Formula; Symmetry; System; Method; Result
Ga4Co3Mn; No. 123; Ir(Co) (8-fold site), 1 in 12; PBEsol+DMFT; "largest screened d-shell local moment in the paramagnetic phase 2.758 μB; largest instantaneous d-shell magnetic moment 3.123 μB"
MnMgP(100) surface; No. 129; 9.3 Å film; r²SCAN; net magnetization 1.06 μB/atom
V3AsN(110) surface; No. 63; 11.7 Å film; HSEsol; electron work function 3.90 eV
Y3AsTe2; No. 164; Sc(Y) (next to 3 As and 3 Te), 1 in 12; r²SCAN; ΔE_sub 0.62 eV